First-principles data

Task: estimate the r²SCAN+rVV10 shifted to the HSE06 gap result for C₆H₃O₂NCl₂ (P-1).
Answer: direct-transition absorption onset at α = 1 × 10⁴ cm⁻¹ 3.37 eV, theoretical absorption onset energy minus bandgap 0.10 eV, direct-transition absorption onset at α = 10 × 10⁴ cm⁻¹ 3.63 eV, optical absorption coefficient for vertical transitions at a wavelength of 589 nm 0.00 per μm and η_max of an ideal 0.5 μm thick solar cell (direct transitions only) 1.9 %